## hexagonal silicon carbide (No. 186), interstitial B at the core of the basal 90° Shockley partial dislocation with Si core atoms, 4H polytype, Burgers vector 1/3⟨1-100⟩, line along ⟨11-20⟩, glide plane (0001), core structure: glide set, with the double-period reconstruction, one defect per 12.3 Å of line
r2SCAN results
remark: this method missed its lab check in Si; the clean core has a lower form, which was corrected for; the core shifts or is rebuilt, so it depends on the defects' spacing
segregation energy to the dislocation for charge state +1, sign chosen so that positive means attraction: 3.27 eV
segregation energy to the dislocation for charge state 0, sign chosen so that positive means attraction: 4.45 eV
segregation energy to the dislocation for charge state -1, sign chosen so that positive means attraction: 4.04 eV